| compound | case | functional | remark | result |
|---|---|---|---|---|
| Ag impurity at the coincidence-matched Cu(111)/bilayer-graphene heterointerface | 1 solute per 0.66 nm², 12:13 surface-cell coincidence, twist 16.1°, graphene strain -1.5% and -1.5% | r2SCAN+rVV10 | not checked against measurements; an idealized interface, with no sites tried inside the graphene | surface segregation energy, substitutional solute in bulk Cu to the Cu fracture surface, negative if bound -0.57 eV |
| alpha-GaN | defect pair of hydrogen at an interstitial site and fluorine at an interstitial site (Hᵢ–Fᵢ), charge-state-specific ground-state geometry | HSE | not checked against measurements | V_rel (q = 0) 12.7 Å3; rate of change of formation energy with (001) in-plane biaxial tensile strain at charge 0 -114 meV/%; rate of change of the formation energy with uniaxial-stress tensile strain along [100], q = 0, lowest value over orientations -42 meV/%; maximum ∂E_form/∂ε over orientations, uniaxial tension along [100] with lateral relaxation, charge state 0 -37 meV/% |
| F adatom on Ru(0001) precovered with 11.8 O atoms per nm² | 1.02 nm² of surface per periodic cell | rev-vdW-DF2 | this method missed its lab check on clean surfaces | adsorption energy (negative values indicate binding) -3.49 eV; ΔΔE_ads vs. clean surface (positive = weaker binding) 0.79 eV |
| reaction Al(C2H5)* → Al* + C2H5* on Al-terminated RuAl(100) | - | optB88-vdW//rev-vdW-DF2 | the same calculation in rev-vdW-DF2 missed its lab check | forward activation barrier from the adsorbed reactant 0.06 eV |
| Ni(PF₃)⁻ + CO channel of dissociative attachment to Ni(CO)(PF₃) in the gas phase | - | B2GP-PLYP-D3(BJ)//ωB97X-D3(BJ) | not checked against measurements | thermochemical threshold at 0 K 1.07 eV |
| hydroxylated α-Al2O3(0001), with 15.3 bridging OH per nm² | band of the Al-O stretch of OH bonded to two Al (mixed with the motion of the slab's own bonds; one mode per cell) at the reacting site before the step O-HfCl3* + H2O → O-HfCl2(OH)* + HCl (earlier: HfCl4 binds at O-H and loses Cl as HCl), 1.4 nm² cell | GGA-PBEsol | not checked against measurements; less sure, as it couples to atoms that were held | IIR per cell (E ⊥ surface) 5.1 km/mol |
| amorphous In-Ga-Zn oxide (In:Ga:Zn = 5:1:3) | O atom (neighbours Ga at 1.82 Å (which has 4 O), Ga at 1.87 Å (3 O), Zn at 2.04 Å (5 O); 3.13 Å from the defect) at an O vacancy (charge 0; the missing O was bonded to 1 Ga and 2 Zn; nearest metals Ga at 1.6 Å, Zn at 1.7 Å, Zn at 1.8 Å, In at 3.0 Å and Ga at 3.4 Å) | LAK on r2SCAN geometries | such values missed their lab check; a learned potential made the glass | ¹⁷O quadrupolar coupling constant C_Q 5.37 MHz; EFG asymmetry parameter η 0.24 |
| interlayer of fluorine (8.2 atoms/nm²) sandwiched between Si-terminated (111) surfaces of fluorite-structure CoSi₂ | stack given from the bottom upwards, close-packed rows parallel, two leads in alignment | PBEsol + Landauer transport | the same calculation in r2SCAN missed its lab check on sharp joins of pure metals; an idealized interface; a lower structure may exist | specific resistance 5.47 fΩ m²; average electron reflection coefficient 82.1 %; Landauer–Büttiker conductance per unit area 0.1500 ×10¹⁵ S/m² |
| amorphous mixed oxide of indium, gallium and zinc in the atomic proportions 3:1:1 | O atom (bonded to 2 In and 1 Zn; 3.77 Å from the defect) at an O vacancy (charge 0; the missing O was bonded to 2 In and 1 Zn; nearest metals In at 1.3 Å, In at 2.2 Å, Zn at 2.8 Å, Ga at 3.2 Å and In at 3.5 Å) | r²SCAN | not checked against measurements; a learned potential made the glass; includes a lasting rearrangement of the glass; with the core hole its sign may differ | O 1s XPS binding energy shift (initial-state approximation) referenced to the mean of all O sites in the defect-free film -0.37 eV; initial-state O 1s core-level binding energy shift relative to the same atom in the defect-free structure 0.06 eV |
| gas-phase reaction Ru(chd)(CO)2 + SiF(OH)(OSiH3)2 → RuH(OSiF(OSiH3)2)(chd)(CO)2 | second reactant: a molecular model of a silanol beside a fluoride; surface modeled: silica; chd: 1,3-cyclohexadiene | ωB97X-D3(BJ) | - | ΔS‡ (298 K, 1 bar, singlet path, vs. separated reactants) -223.8 J/(mol K); ΔZPVE from the separated reactants to the singlet TS -5.6 kJ/mol |
| monoclinic HfO₂ | cobalt on the hafnium site (Co_Hf), N↑ − N↓ equivalent to 4 μB at q = -1 and 3 μB at q = -2 | DD-r2SCAN | - | total mass-weighted distortion ΔQ (-1/-2) 2.00 amu^½ Å; maximum atomic displacement between charge states -1 and -2 0.16 Å |
| monoclinic Ga₂O₃ | O vacancy, O site, CN = 4, q = +2, no phonon-carrier scattering, directional avg. | PBEsol (partly with r2SCAN force constants) + T-matrix and Boltzmann transport | the same calculation in r2SCAN missed its lab check on dopants that give free carriers; the defect's scattering is probably a little low; a lower structure may have been missed; this charge state may not be the stable one | phonon thermal conductivity at room temperature and a defect density of 1 × 10¹⁷ cm⁻³ 17.0 W/(m·K); lattice thermal conductivity at room temperature for a defect concentration of 1 × 10¹⁸ cm⁻³ 16.9 W/(m·K); lattice heat conductivity for 1 × 10¹⁹ defects per cubic centimeter at room temperature 16.5 W/(m·K); κph (T = 300 K, N_def = 1 × 10²⁰ cm⁻³) 13.9 W/(m·K); phonon heat conductivity for 1 × 10²¹ defects per cubic centimeter at room temperature 7.71 W/(m·K) |
| c-BN | titanium at an interstitial site (Tiᵢ) | r²SCAN | - | dNN(Ti–N) at q = +4 1.74 Å; dNN(Ti–N) at q = +2 1.64 Å; dNN(Ti–B) at q = 0 1.88 Å; dNN(Ti–B) at q = -1 1.86 Å |
| amorphous In-Ga oxide (In:Ga = 1:1) | Ga atom (bonded to 5 O at 1.83 to 2.12 Å), defect-free, quenched sample 2 | r²SCAN | such values missed their lab check; a learned potential made the glass | quadrupole interaction constant C_Q of the ⁷¹Ga nucleus -24.2 MHz; EFG asymmetry parameter η 0.43 |
| protonolysis reaction NbF₅(g) + H₂O₂(g) → Nb(OOH)F₄(g) + HF(g) | - | transition-state theory with Eckart tunneling on CCSD(T)//ωB97X-D3(BJ) | the same calculation in ωB97M-V missed its lab check on rates; its basis overbinds saddles with such heavy atoms, so the barrier is probably too low | log10 of the high-pressure-limit rate constant (cm³ molecule⁻¹ s⁻¹) at 100 °C -16.6; log10 of the high-pressure-limit rate constant (cm³ molecule⁻¹ s⁻¹) at 200 °C -16.0; log10 of the high-pressure-limit rate constant (cm³ molecule⁻¹ s⁻¹) at 300 °C -15.6; log10 of the high-pressure-limit rate constant (cm³ molecule⁻¹ s⁻¹) at 400 °C -15.2 |
| amorphous InGaZnO4 with 6.9 OH per nm² | surface O atom (bonded to H and Ga; donating an H bond to O; level with the surface's top heavy atom) | r2SCAN on r2SCAN+rVV10 geometries | one small patch, and a learned potential made the glass; the surface is metastable, as it has a lower form | O Bader charge (ground state) -1.29 e; Bader charge on O in the core-hole state, including the charge of the hole -0.77 e |
| a-Si₃N₄ with an areal density of 4.3 per nm² for NH₂ and 4.3 per nm² for NH | reaction Ru(chd)(CO)3 → RuC9H8O3(NH2)* (in which the surface's Si-N bond parts, with what it took from the surface in brackets; Ru(chd)(CO)3 = tricarbonyl(1,3-cyclohexadiene)ruthenium), at a gas pressure of 10 Pa, in a 1.16 nm² simulation cell | transition-state theory on ωB97M-V//r2SCAN+rVV10 | r2SCAN+rVV10 missed its lab check on sticking probabilities; its edge-sharing tetrahedra may be unusually reactive; one patch of a glass that a learned potential made; the product can fall back, so it assumes a further step that takes 1 s; the slab has a lower form; with estimated vibrations | log10 of the net rate per site in s⁻¹ at 150 °C, for this reaction in the absence of competing ones -15.4; log10 of the net rate per site in s⁻¹ at 250 °C, for this reaction in the absence of competing ones -13.1; log10 of the net rate per site in s⁻¹ at 350 °C, for this reaction in the absence of competing ones -11.8; log10 of the net rate per site in s⁻¹ at 450 °C, for this reaction in the absence of competing ones -12.1 |
| dissociative electron ionisation of isolated Ru(CO)₅ (products: Ru(CO)₄, CO⁺, 2 e⁻) | - | r2SCAN-D4//ωB97X-D3(BJ) | not checked against measurements | thermochemical threshold at 0 K 15.33 eV |
| aqueous cleavage of the Si-O bond of Si(OH)2-O in the ring Si(OH)2O(Si(OH)2O)3 (a cluster model of SiO2) by HF with H3O⁺ | 3 additional explicit water molecules, 1 M preassociated etchant, associative pathway | PBE0-D3(BJ)/SMD//B3LYP-D4 | this method missed its lab check | Gibbs free energy change from the separated reactants to the product complex at 25 °C -11.0 kJ/mol |
| amorphous-phase HfF₄ | reaction Hf* + 4 F* + 3 SiBr4(g) → Hf vacancy + HfFBr3(g) + 3 SiFBr3(g) at a top Hf atom (originally bonded to 6 F), simulation cell with a 1.39 nm² cross-section parallel to the surface | rev-vdW-DF2//r2SCAN+rVV10 | r2SCAN+rVV10 missed its lab check on which materials etch; one site of one small amorphous model | ΔE_overall per atom removed 1.45 eV |
| CH₂C* dissociation to CHC* + H* at the (111) surface of platinum | - | harmonic transition-state theory on RPBE//rev-vdW-DF2 | - | log10 k_fwd (s⁻¹) at 200 °C -2.0; log10 k_fwd (s⁻¹) at 300 °C 0.7; log10 k_fwd (s⁻¹) at 400 °C 2.7; log₁₀(k_−1/s⁻¹), reverse step, per site with θ = 1 for each reacting adsorbate, T = 300 °C 7.8 |
| amorphous HfAl2O5 | reaction Al-O + H2O → Al-OH + H-O of one molecule with one Al-O bond, at one 1.96 Å bond picked as typical, with the attacked Al bonded to 6 O, and the leaving O to 4 Al at angles of 92°, 102° and 166° to the bond | r2SCAN+rVV10 | this method missed its lab check on reaction energies; a learned potential made the glass; other bonds change too; the search is unsure in glasses with a metal; the molecule falls apart with no barrier | reaction energy relative to the gas-phase molecule and the pristine glass (negative = exothermic) 0.40 eV |
| In₂O₃ (amorphous) | O atom (of a hydroxyl; neighbours In at 2.23 Å (which has 6 O), In at 2.28 Å (6 O), In at 2.29 Å (6 O); H at 0.986 Å; 0.99 Å from the defect) at interstitial H (charge +1; as a hydroxyl; nearest metals In at 2.9 Å, In at 2.9 Å, In at 2.9 Å, In at 3.1 Å and In at 3.1 Å), 1 eV broadening, energies calibrated against the measured ZnO peak | r2SCAN with a full core hole | such values missed their lab check; a learned potential made the glass | X-ray absorption onset E_onset at the O K edge (0.25 Mb criterion) 533.47 eV; absorption-weighted mean photon energy ⟨E⟩ at the O K edge from 528 to 548 eV 539.03 eV; 1st peak energy in O K-XANES (of 2 peaks) 535.3 eV; energy position of oxygen K-edge XANES peak 2 of 2 538.2 eV |
| aluminum-doped R3m InGaZnO₄ with a dopant concentration of 3.1×10²¹ cm⁻³ (25% of the zinc sites) | crystal with separate Ga and Zn layers, neutral dopants in a periodic supercell, undoped r2SCAN lattice parameters, without SOC | r²SCAN | not checked against measurements | free electrons per dopant 1 |
| the reaction NiCl* → Ni* + Cl* on Si-terminated NiSi2(111) | - | RPBE//rev-vdW-DF2 | - | forward activation barrier from the adsorbed reactant 1.03 eV |
| InGaZnO4 (R3m) with Sn on 11.1% of the Ga sites (1.4×10²¹ cm⁻³) | crystal with Ga and Zn in separate layers, periodic array of neutral dopants, at the undoped r2SCAN lattice, no spin-orbit coupling | r²SCAN | not checked against measurements | penetration of the Fermi level into the conduction band 1.296 eV |
| dissociation of adsorbed AlH₂(N(CH₃)₂) into adsorbed AlH(N(CH₃)₂) and an adsorbed H atom on the Al/Rh-terminated (110) surface of RhAl | - | RPBE//rev-vdW-DF2 | this method puts whole depositions too far uphill | energy of reaction with all species adsorbed separately -0.12 eV |
| gaseous RuCl2(NH2) | name: amidodichlororuthenium | ωB97M-V//ωB97X-D3(BJ) | - | weight of Ru-centered 4d orbitals in the vertical-ionization hole orbital 69 %; weight of Cl-centered 3p orbitals in the vertical-ionization hole orbital 30 %; r_rms of the orbital vacated on vertical ionisation 1.6 Å |
| Ta(CH₃)₂(NH₃)Cl₂* → Ta(CH₃)(NH₃)Cl₂* + CH₃* on the N-terminated ε-TaN(10-11) surface | - | RPBE//rev-vdW-DF2 | - | forward activation barrier from the adsorbed reactant 0.53 eV |
| gas-phase dissociation As(OEt)⁺ → As + OEt⁺ (rearranged) | - | ωB97M-V//ωB97X-D3(BJ) | not checked against measurements | E_diss at 0 K 1.18 eV |
| amorphous mixed oxide of indium, gallium and zinc in the atomic proportions 2:2:1 | Ga atom (bonded to 5 O; 3.76 Å from the defect) at interstitial H (charge -1; as H on metal; nearest metals Ga at 1.5 Å, Ga at 2.5 Å, In at 2.6 Å, In at 3.0 Å and In at 3.1 Å) | r²SCAN | not checked against measurements; a learned potential made the glass; usually not the lowest form at this charge; includes a lasting rearrangement of the glass; without the cell's charged background, about 0.2 eV higher per unit of positive charge; with the core hole its sign may differ | Ga 1s XPS binding energy shift (initial-state approximation) referenced to the mean of all Ga sites in the defect-free film -0.36 eV; initial-state Ga 1s core-level binding energy shift relative to the same atom in the defect-free structure -0.06 eV |
| zinc blende SiGe | defect pair of a silicon vacancy defect and boron on the germanium site (v_Si–B_Ge), an ordered alloy, charge -1, spin 1, about C3v symmetry, nucleus: Si with 4 Ge at 2.40 to 2.42 Å, 2.42 Å from the atom with the most spin, mean of 6 alike | r2SCAN on HSE06 geometries | the ground state is unsure; the isotropic part lacks core polarization | isotropic hyperfine constant a(²⁹Si) -17.2 MHz; axial spin-dipolar term b of the ²⁹Si A-tensor (A∥ = a_iso + 2b) -3.09 MHz |